{"compound": "low-density a-InGaZnO4 model with ρ = 5.24 g·cm⁻³", "system": "O atom (bonded to 1 Ga and 2 Zn; 3.15 Å from the defect) at interstitial H (charge -1; as a hydroxyl; nearest metals Zn at 2.4 Å, Zn at 2.5 Å, Zn at 2.6 Å, In at 3.1 Å and Ga at 3.3 Å)", "method": "DFT (r2SCAN)", "remark": "such values missed their lab check; a learned potential made the glass; metals trap two of the electrons, and in HSE06 such forms are almost never as stable as charge +1; includes a lasting rearrangement of the glass; the sign means little, as η is near 1", "oxygen-17 quadrupolar coupling C_Q [MHz]": 4.11, "EFG tensor asymmetry": 0.96}